Calculated properties

| Compound | Symmetry | Case | Theory | Remark | Result | experiment |
|---|---|---|---|---|---|---|
| C3 Sn2 Zr5 | #12 | substitutional boron on the carbon site (site 2 of 2), 1-in-9 replacement | r²SCAN | doubtful | energy of substitution 0.93 eV | - |
| NaCoF3 | Pnma | - | r²SCAN | not the ground state | formation enthalpy -2.55 eV/atom | - |
| Al3 Ba6 O12 Sc1 | #38 | - | HSE | - | calculated band-gap energy 2.86 eV | - |
| Ba1 P1 Ru1 | #129 | (101) surface, 3.7 Å slab | PBEsol+DMFT | - | max. long-lived d moment (PM state) 0.145 μ_B; largest instantaneous d-shell magnetic moment 1.426 μ_B; quasi-particle mass in units of the bare band mass 1.105 | - |
| Al2 As6 Ga3 In1 | #5 | (100) surface, 6.1 Å slab | HSE | - | calculated lowest direct bandgap 0.922 eV | - |
| Cd1 I6 Sn2 | #12 | free-standing 2D crystal, layer number N = 1 | PET-OMAD-S+D3(BJ) (machine-learned potential) | - | cleavage energy 0.33 J m⁻² | - |
| Mg1 Rh2 Si1 | #225 | (110) surface, 8.4 Å slab | LDA | - | density of states N(E) averaged over approximately EF ± 0.2 eV 0.462 states/eV per atom | - |
| Cu2PdSn | Pmn21 | neutral Sn vacancy, 32-atom cell | r²SCAN | - | density of states N(E) averaged over approximately EF ± 0.4 eV 0.352 states/eV per atom | - |
| Co1 Fe8 Ni1 | #156 | - | r²SCAN | doubtful: it includes the strain energy of another functional's geometry | formation enthalpy 0.41 eV/atom | - |
| cubic SrTiO₃ | #221 | substitutional iridium on the titanium site, 1-in-8 replacement | r2SCAN+rVV10 | - | calculated largest eigenvalue gap in the neighborhood of the Fermi level 1.187 eV; calculated energy gap between occupied and unoccupied states 0.000 eV | undoped SrTiO3 (cubic perovskite, Pm-3m): band gap = 3.2 eV |
| Sc6NiGa2 | P-62m | neutral Ni-on-Sc antisite (13-fold site), 27-atom cell | HSE | doubtful | total magnetization of the cell 6.957 μ_B | - |
| CoNiInSb | Pmma | - | r²SCAN | - | a-axis length 4.945 Å; lattice constant b 4.031 Å; length of lattice vector c 6.906 Å; crystal density 8.546 g/cm3; mean nearest-neighbour (NN) spacing 2.542 Å; average distance between In and its 6 nearest neighbours 2.624 Å | - |
| Ag3 Ca4 Cu1 F4 Te4 | #121 | - | PET-MAD-S 1.6+D3(BJ) (machine-learned potential) | - | formation enthalpy -2.08 eV/atom | - |
| ordered Mg₀.₅Cd₀.₅S₀.₇₅Te₀.₂₅ | #160 | - | r²SCAN | - | a-axis length 4.214 Å; length of lattice vector c 41.44 Å | - |
| Mo1 S4 V1 | #12 | free-standing 2D crystal, 2 layers thick | optB88-vdW | - | vacuum work function 6.13 eV | - |
| Cs2 Ge1 Se1 Te1 | #11 | - | GGA-PBEsol | - | atomic volume 41.8 Å³ per atom | - |
| Ge1 S3 Sn1 | #14 | free-standing 2D crystal, layer number N = 1 | r2SCAN+rVV10 | - | cleavage energy 0.30 J m⁻² | - |
| Ga3N2P | P3m1 | - | r²SCAN | - | a-axis length 3.395 Å; length of lattice vector c 8.454 Å | - |
| Ba1 Cu1 Sn1 | #129 | - | BEEF-vdW | doubtful: it includes the strain energy of another functional's geometry | formation enthalpy -0.39 eV/atom | - |
| ordered Mg₀.₂₅Zn₀.₇₅O | #139 | (100) surface, 6.4 Å slab | HSE | - | CBM depth below vacuum 2.96 eV | - |
| K4 O4 Th1 | #12 | (010) surface, 3.7 Å slab | r2SCAN+D3(BJ) | doubtful: it includes the strain energy of another functional's geometry | specific surface energy 0.62 J m⁻² | - |
| ordered InSbSe₀.₅Te₂.₅ | #8 | neutral indium interstitial, 30 atoms per supercell | HSE06+D3(BJ) | - | density of states N(E) averaged over approximately EF ± 0.4 eV 0.255 states/eV per atom | - |
| Ag1 Ca2 N1 Rh1 | #123 | substitutional cadmium on the calcium site, 1-in-12 replacement | HSE | - | density of states N(E) averaged over approximately EF ± 0.4 eV 0.308 states/eV per atom | - |
| Bi3 Cl4 Sb1 Se4 | #8 | - | r2SCAN+D3(BJ) | - | orientationally averaged effective hole mass (harmonic average) 0.926 mₑ; isotropic shear modulus μ (Hill approximation) 9.73 GPa; E_VRH 24.89 GPa; Γ-point frequency of the computational cell's topmost phonon branch 208.3 1/cm; ΔE_mix vs. P21/m SbSeCl and P21/m BiSeCl -3.844 meV/atom; ν_VRH 0.279 | - |